DFT results

We ran HISS on an O vacancy plus 2 extra H atoms near the interface between (001)-oriented bixbyite In2O3 and an amorphous Al2O3 overlayer (7.3 Å into the bixbyite In2O3 from interface 1) (remark: one site in one model; a metastable level in HSE06; the passivant doesn't stay bonded at the defect; the same calculation in HSE06 missed its lab check) and found that its (+3/+2) charge-transition level measured from the valence-band top of bixbyite In2O3 is 2.48 eV.